DFT results

- GeH4 adsorbed on Cl-terminated Ge(100)-(2×1) with one Cl per dimer atom, non-dissociative adsorption, θ = 0.78 nm⁻²: HSE06-D3//r²SCAN+rVV10 (remark: not checked against measurements) adsorption energy (negative if bound) -0.19 eV
- Mo(N(CH3)2)4 adsorbed on Mo(110) precovered with 9.1 O per nm², 1.75 nm² cell: RPBE//rev-vdW-DF2 (remark: the same calculation in rev-vdW-DF2 missed its lab check on clean surfaces) adsorption energy (negative if bound) 0.36 eV
- TiCl4/a-Al2O3 (7.2 F nm⁻²), non-dissociative adsorption, θ = 0.90 nm⁻²: HSE06-D3//r²SCAN+rVV10 (remark: not checked against measurements; partly dissociated, with a bond stretched by over 18%; one small patch, and a learned potential made the glass; the surface is metastable, as it has a lower form; a bond of the surface opens) adsorption energy (negative if bound) -1.87 eV
- RuCp2 adsorbed on fluorinated bixbyite In2O3(111), with 3.4 bridging F per nm², non-dissociative adsorption, θ = 0.56 nm⁻²: HSE06-D3//r²SCAN+rVV10 (remark: not checked against measurements) adsorption energy (negative if bound) -1.27 eV